Simulation summary

Hf6NO [P-31c] was studied in DFT (PBEsol), where its average DOS within approximately ±0.4 eV of the Fermi level equals 0.546 states/eV per atom, its Hill-averaged shear modulus GH equals 82.13 GPa, its Hill Young's modulus EH equals 210.4 GPa, its elastic stiffness c11 equals 258.6 GPa, its elastic stiffness c12 equals 114.3 GPa and its elastic stiffness c13 equals 105.2 GPa.
Within HSE06 hybrid DFT, a S substitutional on O (S_{O}) in As2In2ORb2 [C2/m] (1 of 4 replaced) is found to have a computed largest energy gap near the Fermi level of 1.518 eV and a computed E_gap (HOMO-LUMO) of 1.518 eV.
Within HSE06 hybrid DFT, Co substituting for Ti in TiAu4 [C2/m] (1 in 6) is found to have an average DOS within approximately ±0.4 eV of the Fermi level of 0.256 states/eV per atom, a degree of spin polarisation around EF of -5.13 %, a total spin moment ms of the cell of 3.313 μB and a maximum spin magnetic moment on a single atom of 2.075 μB.
Within MACE-MPA-0 (machine-learned potential), Ag2CuSe4Sn [I-4] (remark: without LO-TO splitting) is found to have a highest-frequency Γ mode without LO–TO splitting of 190 1/cm.
the Co3NiPd(11-20) surface [R3m] (8.9 Å thick layer) was studied in r2SCAN meta-GGA (remark: doubtful: it includes the strain energy of another functional's geometry), where its E_surf equals 2.0 J/m^2.
An Al substitutional on Pt (Al_{Pt}) in In7Pt3 [Im-3m] (1 of 12 replaced) was studied in r2SCAN meta-GGA, where its average DOS within approximately ±0.4 eV of the Fermi level equals 0.206 states/eV per atom.
A Bi substitutional on Te (Bi_{Te}) (site 2 of 4) in Mo3Te8V [Pmm2] (1 of 16 replaced) was studied in r2SCAN+rVV10, where its average DOS within approximately ±0.4 eV of the Fermi level equals 0.478 states/eV per atom, its degree of spin polarisation around EF equals -8.58 %, its total spin moment ms of the cell equals 1.407 μB and its maximum spin magnetic moment on a single atom equals 1.305 μB.
the Bi2GeSe5Sn(0 1 0) surface [Cm] (11.6 Å thick layer) was studied in HISS+SOC, where its CBM depth below vacuum equals 4.1 eV.